Calculated properties

LaLuSc2O6 (lanthanum lutetium scandium oxide) [P4/mmm] by MACE-MPA-0 (machine-learned potential) => lowest optical phonon frequency at Γ (imaginary shown as negative) -307.8 cm^-1
intermetallic SrCd2Ag [P4/mmm], using the SrIn2Ag cell parameters by PET-OMat-S (machine-learned potential) => lowest optical phonon frequency at Γ (imaginary shown as negative) 48.62 cm^-1
MgAgP (magnesium silver phosphide) [P-62m] by LDA => lowest optical phonon frequency at Γ (imaginary shown as negative) 71.19 cm^-1
intermetallic CoNi3CuAl5 [P4mm] by SevenNet-0 (machine-learned potential) => lowest optical phonon frequency at Γ (imaginary shown as negative) 59.18 cm^-1